Calculated properties

## wurtzite AlN [P63mc], Ca on Al's site next to Ti on Al's site, charge +1, spin 1/2, about C1 symmetry
r2SCAN on HSE06 geometries results
spin population summed over all Al atoms: -0.01 electrons
spin population summed over all Ca atoms: 0.05 electrons
spin population summed over all N atoms: 0.96 electrons
spin population summed over all Ti atoms: 0.00 electrons